DFT results

La2Al3SiH2 (space group Imm2), element: H | DFT-r2SCAN | mean binding energy of the H 0.26 eV per atom | swelling with the H, against the emptied crystal -0.7 % | energy above rivals with all the H removed 5 meV per atom | size of the swelling with its H 0.7 % | mean binding energy of H 0.26 eV
GaHMn3 (space group P4mm, No. 99), element: H | DFT-r2SCAN | mean binding energy of the H 0.33 eV per atom | swelling with the H, against the emptied crystal -1.5 % | energy above rivals with all the H removed 28 meV per atom | size of the swelling with its H 1.5 % | mean binding energy of H 0.33 eV